{"formula": "Ni3ZnO7", "sg": "No. 148", "xc": "r2SCAN+U", "K0 [GPa]": 123}
{"formula": "sodium metaaluminate", "sg": "No. 61", "xc": "DFT-r2SCAN", "K0 [GPa]": 80}
{"formula": "TiTaBi2", "sg": "P4mm", "xc": "r2SCAN+D4", "K0 [GPa]": 48}
{"formula": "Cu2SCl", "sg": "No. 160", "xc": "DFT-r2SCAN", "K0 [GPa]": 62}